TlPbSbBr₆ (space group P-31c); r²SCAN+rVV10; V/N: 37.1 Å³ per atom
MnAl₂ (space group Pnma); DFT (r2SCAN); N(E_F): 0.37 per eV per atom
β-NaOH·4H₂O; DFT (r2SCAN); electronic band gap at the r2SCAN level without SOC: 5.31 eV
Sr₂RhPdN (space group P4/mmm); DFT (r2SCAN); formation energy: -0.60 eV/atom